Simulation summary

At the DFT-r2SCAN level, a pair made of a vacancy on the zirconium sublattice and a fluorine dopant on an oxygen site in ordered Hf0.5Zr0.5O2 [Pc] (ferroelectric orthorhombic phase with alternating (001) planes of Hf and Zr, q = -1, at the O site neighboring 2 Hf at 2.04–2.13 Å and 1 Zr at 2.17 Å) (remark: such values missed their lab check, which had only other elements; the frozen core may make Hf's shifts 10 to 20% too large) shows a Hf 4f binding energy shift relative to defect-free bulk in the initial-state approximation (single atom 2.6 Å from the defect centre) of -0.14 eV and a Hf 4f binding energy shift relative to defect-free bulk in the initial-state approximation (single atom 2.8 Å from the defect centre) of 0.11 eV.
According to DFT-r2SCAN, Si on Hf's site next to Si on Hf's site in monoclinic HfO2 [P21/c] (charge 0) (remark: such values missed their lab check, which had only other elements) has a Hf 4f binding energy shift relative to defect-free bulk in the initial-state approximation (single atom 2.7 Å from the defect centre) of 0.46 eV.